According to DFT-HSE06, WFe2 (space group Fd-3m) has a near-Fermi-level density of states (DOS, window half-width ≈ 0.2 eV) of 0.362 states/eV per atom, an electron spin polarization in an energy window around EF of 74.37 % and a maximum spin magnetic moment on a single atom of 3.134 μB. At the DFT-r2SCAN level, In2AlGaTe4 (space group I-42m) shows a volume of 31.2 A^3/atom.